{"formula": "LaZnGe", "sg": "I4̄m2", "xc": "PBEsol", "compression modulus [GPa]": 78}
{"formula": "Ti₃MoCu₂", "sg": "P4/mmm", "xc": "EAM (force field)", "remark": "doubtful: it relaxed to a cell whose proportions differ from the given one's by over 8%", "compression modulus [GPa]": 127}
{"formula": "HfTiSi", "sg": "Pnma", "xc": "PBEsol", "compression modulus [GPa]": 150}
{"formula": "ZnCd₅S₅Se", "sg": "P2", "xc": "HSE06", "compression modulus [GPa]": 60}
{"formula": "LaScZnIn", "sg": "P4₂/mmc", "xc": "HSE06", "compression modulus [GPa]": 57}
{"formula": "HfZr₂Cu", "sg": "P4/mmm", "xc": "MACE-MPA-0 (machine-learned potential)", "compression modulus [GPa]": 108}
{"formula": "AgSeF₅", "sg": "Cc", "xc": "r2SCAN", "compression modulus [GPa]": 17}
{"formula": "Ta₂WB₂", "sg": "P4/mbm", "xc": "PBEsol", "compression modulus [GPa]": 307}
{"formula": "NbCr", "sg": "Pm-3m", "xc": "PBEsol", "compression modulus [GPa]": 223}
{"formula": "Rh₄CuNi₃Al₄", "sg": "Amm2", "xc": "SevenNet-l3i5 (machine-learned potential)", "compression modulus [GPa]": 118}
{"formula": "platinum(II) sulfide", "sg": "Fm3̄m", "xc": "r2SCAN", "compression modulus [GPa]": 168}
{"formula": "CoAl₆Si₂", "sg": "P6̄2m", "xc": "PET-OMat-S (machine-learned potential)", "compression modulus [GPa]": 90}
{"formula": "Ti₄GaSn", "sg": "P6̄m2", "xc": "PET-OMAD-S (machine-learned potential)", "compression modulus [GPa]": 123}
{"formula": "Sr₂AlGeAs", "sg": "P2₁/m", "xc": "PBEsol", "compression modulus [GPa]": 32}
{"formula": "Zr₂Zn₃", "sg": "Fdd2", "xc": "PBEsol", "compression modulus [GPa]": 116}
{"formula": "HfTi₂Ga₂", "sg": "P4/mbm", "xc": "HISS", "compression modulus [GPa]": 137}
{"formula": "BaSr2FeSn2O9", "sg": "P-3m1", "xc": "MACE-MPA-0 (machine-learned potential)", "compression modulus [GPa]": 124}
{"formula": "Zr₂Si₂TeS", "sg": "P4mm", "xc": "PBEsol", "compression modulus [GPa]": 95}
{"formula": "CsCaSbCl₆", "sg": "P312", "xc": "MACE-MPA-0 (machine-learned potential)", "compression modulus [GPa]": 9}
{"formula": "NaLiBeGeSe₄", "sg": "I4̄", "xc": "r2SCAN", "compression modulus [GPa]": 38}
{"formula": "Ti₄InBiN₂", "sg": "P6̄m2", "xc": "PBEsol", "compression modulus [GPa]": 140}
{"formula": "potassium bromide", "sg": "R3m", "xc": "PBEsol", "compression modulus [GPa]": 15, "experiment": "KBr (Fm-3m): bulk modulus = 15 GPa (adiabatic)"}
{"formula": "MnPtSe3S", "sg": "Pm", "xc": "r2SCAN+rVV10", "compression modulus [GPa]": 38}
{"formula": "Mg3La4Co2", "sg": "P2/m", "xc": "PBEsol", "compression modulus [GPa]": 39}
{"formula": "Hf₃Fe₂In", "sg": "P4/mmm", "xc": "PET-OMat-S (machine-learned potential)", "compression modulus [GPa]": 116}
{"formula": "TaPtIn", "sg": "F4̄3m", "xc": "PET-OMat-S (machine-learned potential)", "compression modulus [GPa]": 156}
{"formula": "BaAu2Ga2", "sg": "I4/mmm", "xc": "PBEsol", "compression modulus [GPa]": 71}
{"formula": "LaYMg₄Cd₂", "sg": "P4/mmm", "xc": "HSE06", "compression modulus [GPa]": 44}
{"formula": "SrCaSeS₃", "sg": "Aem2", "xc": "PBEsol", "compression modulus [GPa]": 55}
{"formula": "Y3RhNi", "sg": "P21/m", "xc": "PET-OMat-S (machine-learned potential)", "compression modulus [GPa]": 69}
{"formula": "ZnCd₅O₆", "sg": "P31m", "xc": "CHGNet 0.3.0 (machine-learned potential)", "compression modulus [GPa]": 88}
{"formula": "YRh₄Ga₂Al", "sg": "R3̄m", "xc": "PBEsol", "compression modulus [GPa]": 168}